Calculated properties

formula, symmetry, case, theory, substitution energy E_sub [eV]
tetragonal ordered Mg2Si0.5Ge0.5, P4/mmm, "Bi substituting for Mg (Bi_Mg), 1 in 16", DFT-PBE, 1.61